Computed values

Ni7Fe6Co in #123 / BEEF-vdW / density of states within about 0.4 eV of the Fermi level 0.797 states/eV per atom / spin polarisation near the Fermi level -45.67 % / largest spin moment on one atom 2.585 μB